First-principles data

YRb₃F₆ (P2₁/c) by HSE06 → calculated VBM–CBM gap 8.42 eV
Pd₃SrB (Pm3̄m), non-spin-polarized by r2SCAN → mass per unit volume 8.38 g/cc, E_coh per atom 4.52 eV atom⁻¹, DOS at the Fermi level 0.77 per eV per atom
Cr₂NaS₄ (C2/m) by PBE → mass per unit volume 3.13 g/cc, formation energy with respect to competing phases 23 meV/atom, E_coh per atom 3.90 eV atom⁻¹, DOS at the Fermi level 0.59 per eV per atom
MnAcSi (I4₁md) by r2SCAN → enthalpy of formation -0.50 eV atom⁻¹